Computed values

## ordered Hf0.5Zr0.5S2 [C2/m], 2D form, 2 ML
r2SCAN+D3(BJ) results
EA: 5.25 eV

## Pd4Au3 [Immm], (010) surface, 3.9 Å film
DFT (r2SCAN) results
mean nearest-neighbour distance: 2.777 angstrom
separation of the film's two opposite outermost atomic planes: 2.148 angstrom
shortest interatomic contact: 2.722 angstrom